First-principles data

Crystal & System & Functional & Remark & Highest filled level relative to the wurtzite phase's (aligned at the anions) [eV] & Lowest empty level relative to the wurtzite phase's (aligned at the anions) [eV] \\
\hline
ZB GaN containing hafnium dopants on 12.5% of cation sites and compensating cation vacancies at a site fraction of 4.17% & zero pressure, one Ga$_{40}$Hf$_{6}$N$_{48}$ SQS & HSE06 on r2SCAN+rVV10 geometries & not checked against measurements & 0.07 & -0.20 \\
layered hexagonal (held flat) AlN with Sc on 41.7% of the cation sites, with the dopants filling adjacent basal planes in turn & stress-free, Al28Sc20N48 cell & HSE06 on r2SCAN+rVV10 geometries & not checked against measurements & 1.02 & -0.39 \\